First-principles data

monoclinic AlAgSSe [No. 9], (010) facet, 8.3 Å film by GGA-PBE => ionization potential (IP) 5.7 eV
orthorhombic Zn₂MgTe₃ [No. 44], (100) facet, 8.7 Å film by WC => ionization potential (IP) 5.4 eV
SnGeO4 [P-421m], (100) surface, 9.2 Å film by optB88-vdW => ionization potential (IP) 8.1 eV
AgCuCl2 [P3m1], (11-20) surface, 7.9 Å film by GGA-PBEsol => ionization potential (IP) 5.5 eV
trigonal GaInAs₂ [No. 156], (11-20) facet, 8.4 Å film by HSE06+D3(BJ) => ionization potential (IP) 5.5 eV
WAsBr, two-dimensional crystal, under +2% of biaxial strain in its plane by GGA-PBEsol (remark: doubtful) => ionization potential (IP) 5.9 eV
orthorhombic InI [No. 63], (001) facet, 11.7 Å film by GGA-PBEsol => ionization potential (IP) 5.1 eV
orthorhombic In₄Se₃ [No. 58], (100) facet, 12.1 Å film by DFT-LDA => ionization potential (IP) 4.5 eV
rhombohedral ZnMgSe₂ [No. 166], (10-10) facet, 5.5 Å film by r²SCAN => ionization potential (IP) 5.2 eV
KH [Fm-3m], (001) surface, 5.6 Å film by revPBE => ionization potential (IP) 3.7 eV
monoclinic Bi₃SbSe₃Te₃ [No. 8], (010) facet, 8.5 Å film by GGA-PBEsol => ionization potential (IP) 4.8 eV
BP, (110) film, about 11 Å thick by vdW-DF-C09 => ionization potential (IP) 5.5 eV
GeO₂, (101)-cut slab, about 7 Å thick, with S for the outermost O by DFT-LDA => ionization potential (IP) 6.3 eV
tetragonal ZnSrNF [No. 129], (100) facet, 3.7 Å film by GGA-PBE => ionization potential (IP) 3.0 eV
pseudobrookite-type Ti₂MgO₅, (001) facet, 15.0 Å film by GGA-PBEsol => ionization potential (IP) 6.1 eV
trigonal GaCaGeH [No. 156], (11-20) facet, 10.4 Å film by revPBE => ionization potential (IP) 4.0 eV